the reaction MoO2F2(g) + 1/4 (CH3)3CNH2(g) → Mo(s) + CO2(g) + 1/4 NH3(g) + 2 HF(g) was studied in rev-vdW-DF2 (remark: this method missed its lab check, putting depositions too far uphill), where its reaction energy (electronic) equals 1.76 eV, its ΔG<sub>rxn</sub> (200 °C, each gas at 1 bar) equals 0.49 eV, its ΔG<sub>rxn</sub> (300 °C, each gas at 1 bar) equals 0.24 eV and its ΔG<sub>rxn</sub> (400 °C, each gas at 1 bar) equals -0.01 eV.
Within optB88-vdW//rev-vdW-DF2, the reaction RhF6(g) + 5/2 SiH2Cl2(g) → RhSi(s) + 3/2 SiF4(g) + 5 HCl(g) (remark: this method missed its lab check, putting depositions too far uphill) is found to have a reaction energy (electronic) of -12.49 eV, a ΔG<sub>rxn</sub> (200 °C, each gas at 1 bar) of -14.22 eV, a ΔG<sub>rxn</sub> (300 °C, each gas at 1 bar) of -14.57 eV and a ΔG<sub>rxn</sub> (400 °C, each gas at 1 bar) of -14.91 eV.
Within RPBE//rev-vdW-DF2, the reaction CH3CH2OH(g) → 1/2 CO2(g) + 3/2 CH4(g) (remark: not checked against measurements) is found to have a reaction energy (electronic) of -0.92 eV, a ΔG<sub>rxn</sub> (200 °C, each gas at 1 bar) of -1.61 eV, a ΔG<sub>rxn</sub> (300 °C, each gas at 1 bar) of -1.72 eV and a ΔG<sub>rxn</sub> (400 °C, each gas at 1 bar) of -1.84 eV.
the reaction Ni(iPr-dad)2(g) + 2 SiH4(g) → NiSi2(s) + 4 CH3C(CH2)NH2(g) + 2 C2H4(g) + 2 H2(g) (iPr-dad: 1,4-diisopropyl-1,4-diazabutadiene) was studied in RPBE//rev-vdW-DF2 (remark: this method missed its lab check, putting depositions too far uphill), where its reaction energy (electronic) equals -1.02 eV, its ΔG<sub>rxn</sub> (200 °C, each gas at 1 bar) equals -5.13 eV, its ΔG<sub>rxn</sub> (300 °C, each gas at 1 bar) equals -5.98 eV and its ΔG<sub>rxn</sub> (400 °C, each gas at 1 bar) equals -6.82 eV.